Calculated properties

PBEsol predicts that a (110) slab of chalcopyrite AgInSe2 [#122] (4.3 Å thick layer) has an E_vac − E_CBM of 4.02 eV.

PBEsol gives a (010) slab of Br5Fr4Rb [#71] (10.9 Å thick layer) an E_vac − E_CBM of 1.71 eV.

r2SCAN gives a (100) slab of CdO6SnW [#102] (9.7 Å thick layer) an E_vac − E_CBM of 5.17 eV.

LDA gives a (11-20) slab of CsHSe [#160] (8.4 Å thick layer) an E_vac − E_CBM of 1.55 eV.

LDA gives the (110) surface of chalcopyrite AgGaS2 [I-42d] (12.0 Å film) an E_vac − E_CBM of 4.65 eV.

LDA predicts that an isolated sheet of Hf2S3Se [#6] (thickness 1 layer) has an E_vac − E_CBM of 5.36 eV.

HISS gives substitutional Sb on the S site (Sb_S) (site 1 of 2) in a sheet of Br2S2Zr (8.33% Sb doping) (remark: doubtful) an E_vac − E_CBM of 4.85 eV.

PBEsol+D3(BJ) predicts that an isolated sheet of CdI2 [#164] (thickness 1 layer) has an E_vac − E_CBM of 3.93 eV.